Compound & Space group & Case & Theory & Result \\
\hline
zircon-type GdAsO4 & - & - & HSE & theoretical electronic band gap 6.1 eV \\
Ba2PdSn6 & Amm2 & spin-orbit: if heavy & the Boltzmann equation for a metal (r²SCAN, scaled by Ziman's formula, with PBEsol's spin-orbit correction) & Ziman resistivity ρe-ph at T = 77 K (r²SCAN plus SOC correction, if any) 15.67 uOhm cm \\